Simulation summary

MgCdInBi in Pmmm, -0.8% strain applied along the [001] axis by vdW-DF-C09 (remark: doubtful: the differences between the cells may be largely numerical noise or rounding; without LO-TO splitting) -> top zone-centre optical mode 193 cm-1